Q: What does transition-state theory on HSE06-D3(BJ)//r2SCAN+rVV10 give for the reaction Cl* + aniline → NHPh* + HCl on (101)-oriented α-cristobalite SiO₂ capped with 4.9 Cl atoms per nm² of surface (in-plane cell area 1.63 nm², pressure of the gas 10 Pa) (remark: not checked against measurements)?
A: The Arrhenius activation energy for desorption of the gaseous product at 250 °C is 0.23 eV and the decadic logarithm of the rate constant for release of the gaseous product from the surface in s⁻¹ at 250 °C is 12.8.